When Si/Ti-terminated Ti5Si3(0001) with one Ti atom 5.1 Å below the surface replaced by Ge (Ge moves off-site on relaxation) is calculated with BEEF-vdW on rescaled rev-vdW-DF2 geometries (remark: the same calculation in rev-vdW-DF2 missed its lab check on pure metals), the substitution energy (Ge taken from solid Ge, Ti returned to solid Ti) is 2.51 eV.
When Ir in place of one Al atom 4.4 Å below the Al/Ir-terminated IrAl(110) surface is calculated with r2SCAN+rVV10 on rescaled rev-vdW-DF2 geometries (remark: the same calculation in rev-vdW-DF2 missed its lab check on pure metals), the substitution energy (Ir taken from solid Ir, Al returned to solid Al) is 4.41 eV.